Task: estimate the r2SCAN+rVV10 result for the Li$_2$PbTeO$_6$ (101) surface (Pnn2).
Answer: surface energy 1.0 J/m²

Q: What does r2SCAN meta-GGA give for Y6N7 (Cm) (remark: the magnetic order is undecided)?
A: The largest atomic moment is 0.22 μB, the magnetisation is 0.06 T, the size of the spin polarisation at Fermi level is 72 % and the lead of parallel spins over the best other order is 0.1 meV per magnetic atom.